DFT results

Formula, Symmetry, Method, Result
K4SnGeSe2Te2, Pm, r²SCAN, average distance between each Sn atom and its closest neighbour 2.578 Å; average distance between each Ge atom and its closest neighbour 2.399 Å
Sn3Si6C, Cm, r²SCAN, average distance between each Sn atom and its closest neighbour 2.237 Å